DFT results

According to r2SCAN, HfTiPd (P4/nmm) has an absorptive part of the interband relative permittivity at 3 eV of 14 and an absorptive part of the interband relative permittivity at 5 eV of 9.6.

According to r2SCAN, Cr2Mn3Ga (P4/mmm) has a plasma frequency of 4.06 eV, an RMS Fermi velocity of 3.79 ×10⁵ m/s, a ρ0λ product of 13.0 ×10⁻¹⁶ Ω m², a lowest plasma frequency ωp of 2.46 eV, a ħω_p (max) of 4.66 eV and a resistivity scaling figure of merit ρλ for the best axis of 10.2 ×10⁻¹⁶ Ω m².

According to r2SCAN, SrMgAl2 (Cmcm) has a shortest Al–Al distance of 2.66 angstrom, a dNN(Mg–Al) of 3.02 angstrom and a dNN(Sr–Mg) of 3.34 angstrom.

At the r²SCAN+rVV10 level, Ba2YGaTe5 (Cmc2_1) shows a shear modulus of 17.1 GPa, a Young's modulus E of 43.6 GPa, a ν of 0.28, a crystal density of 5.58 g cm⁻³, a bulk modulus of elasticity of 31.9 GPa and an A^U of 1.1.

According to r2SCAN, ScPd2Ga3 (P6/mmm) has a mean atomic volume of 16.5 A^3/atom.

At the r2SCAN level, Sr2Pt4AgSn3 (P-4m2) shows a number of 5d electrons per platinum atom in filled states of 9.2, a band center ε_5d − EF of occupied Pt states of -3.20 eV, a number of 4d electrons per silver atom in filled states of 9.8, a band center ε_4d − EF of occupied Ag states of -4.65 eV, a number of 5s electrons per tin atom in filled states of 1.5 and a band center ε_5s − EF of occupied Sn states of -7.82 eV.

At the r2SCAN level, LiYPtSn (F-43m) shows a dNN(Li–Sn) of 2.90 angstrom, a dNN(Li–Y) of 2.90 angstrom and a dNN(Y–Pt) of 2.90 angstrom.

According to r2SCAN, Rb4PbPa3O12 (Im-3m) has a Pb 6s partial density of states at the Fermi level per eV per Pb atom of 0.002, a Pb 6p partial density of states at the Fermi level per eV per Pb atom of 0.024, a Pa 6d partial density of states at the Fermi level per eV per Pa atom of 0.014, a Pa 5f partial density of states at the Fermi level per eV per Pa atom of 0.31 and an O 2p partial density of states at the Fermi level per eV per O atom of 0.69.

According to r²SCAN+rVV10, Na3TmI6 (C2) has a number of 5d electrons per thulium atom in filled states of 1.8, a number of 5p electrons per iodine atom in filled states of 5.5 and an occupied I 5p band centre relative to the VBM of -1.17 eV.

At the HSE06 level, BaCaMoF7 (P2_1/c) shows a maximum absolute local magnetic moment on Mo (atomic-sphere integration) of 1.73 μ_B.

At the HSE06 level, Sr2TaMoO6 (I4/m) shows a theoretical VBM–CBM gap of 2.01 eV.

According to r2SCAN, GdCuSnSe3 (Cmcm) has an average atomic basin volume of gadolinium from Bader analysis of 17.1 Å³, an average atomic basin volume of copper from Bader analysis of 14.2 Å³, an average atomic basin volume of tin from Bader analysis of 23.8 Å³ and an average atomic basin volume of selenium from Bader analysis of 29.9 Å³.